DFT results

| Formula | Space group | System | Method | Remark | Result |
|---|---|---|---|---|---|
| (110)-oriented tetragonal intermetallic TaAu₂Cu surface | P4/mmm | 4.1 Å thick layer | DFT-PBEsol | - | DOS within ~0.2 eV of EF 0.814 states/eV per atom |
| BaAuZn2Si | I4mm | (100) surface, 4.4 Å film | DFT-PBEsol | doubtful | DOS within ~0.2 eV of EF 0.501 states/eV per atom |
| trigonal Pt₂AuTe₃ (platinum gold telluride) | P3̄m1 | (0001) slab, 10.2 Å thick layer | r2SCAN+SOC | - | DOS within ~0.2 eV of EF 0.336 states/eV per atom |
| rhombohedral intermetallic Mg₃TiRh₄ | R3̄m | - | DFT-PBEsol | - | DOS within ~0.2 eV of EF 0.411 states/eV per atom; G_VRH 71.76 GPa; E_VRH 185.6 GPa; elastic constant C11 247.6 GPa; elastic constant C12 105.8 GPa; elastic constant C13 93.82 GPa |
| tetragonal HfTi₂C₃ (hafnium titanium carbide) | I4/mmm | (100) slab, 9.4 Å thick layer | BEEF-vdW | - | DOS within ~0.2 eV of EF 0.328 states/eV per atom |
| Au4Al3 | I4/mmm | (110) surface, 7.3 Å film | DFT-PBEsol | doubtful | DOS within ~0.2 eV of EF 0.339 states/eV per atom |
| (100)-oriented orthorhombic intermetallic AgCuNiSn surface | Ama2 | 8.7 Å thick layer | DFT-PBEsol | - | DOS within ~0.2 eV of EF 0.469 states/eV per atom |
| trigonal Mg₂Pd₃Sb (magnesium palladium antimonide) | P3̄m1 | (101̄0) slab, 7.8 Å thick layer | DFT-r2SCAN | - | DOS within ~0.2 eV of EF 0.374 states/eV per atom |
| (110)-oriented tetragonal intermetallic Nb₂Mo₃ surface | P4/mmm | 6.7 Å thick layer | r2SCAN+SOC | - | DOS within ~0.2 eV of EF 1.096 states/eV per atom |
| CrRh2Te4 | C2/m | - | DFT-HSE06 | - | DOS within ~0.2 eV of EF 0.221 states/eV per atom; spin polarization near EF 77.33 %; highest spin moment of any atom 3.649 μB |
| (101̄0)-oriented trigonal intermetallic Ba₂PdSn₆ surface | P3̄m1 | 11.9 Å thick layer | r2SCAN+SOC | doubtful | DOS within ~0.2 eV of EF 0.301 states/eV per atom |
| monoclinic Ti₄CO₅ | C2/m | - | DFT (LDA) | - | DOS within ~0.2 eV of EF 0.396 states/eV per atom |